Calculated properties

compound; symmetry; case; functional; remark; result
α-Al₂O₃; R-3c; As-for-O substitution, net spin 0 μB at charge +5 and 1 μB at charge +4; DD-r2SCAN; "it has rearranged away from the named sites; an unsure charge correction; such values missed their lab check"; "vertical emission energy for radiative electron capture at charge state +5 5.76 eV; vertical excitation energy from the defect level to the CBM, initial charge state +4 8.40 eV; vertical photoluminescence energy for hole capture at charge +4 1.75 eV; vertical photoionization energy for hole emission from charge state +5 4.39 eV"
diamond cubic Si; Fd-3m; Ga substitutional paired with an In substitutional, net spin 0 μB at charge 0 and 1 μB at charge -1; HSE06; such energies were too low in their lab check; "vertical emission energy for radiative electron capture at charge state 0 0.23 eV; vertical excitation energy from the defect level to the CBM, initial charge state -1 0.67 eV; vertical photoluminescence energy for hole capture at charge -1 0.47 eV; vertical photoionization energy for hole emission from charge state 0 0.91 eV"
4H-SiC; P6₃mc; N-for-C substitution paired with an O-for-C substitution, on the hexagonal site of C and the hexagonal site of C, net spin 0 μB at charge +3 and 1 μB at charge +2; HISS; "the pair isn't bound at some charges; such values missed their lab check"; "vertical emission energy for radiative electron capture at charge state +3 1.14 eV; vertical excitation energy from the defect level to the CBM, initial charge state +2 3.02 eV; vertical photoluminescence energy for hole capture at charge +2 0.66 eV; vertical photoionization energy for hole emission from charge state +3 2.54 eV"
anatase (TiO₂); -; vanadium-for-Ti substitution, net spin 0 μB at charge +1 and 1 μB at charge 0; r2SCAN; "the host also self-traps holes; such energies were too low in their lab check"; vertical photoluminescence energy for hole capture at charge 0 1.06 eV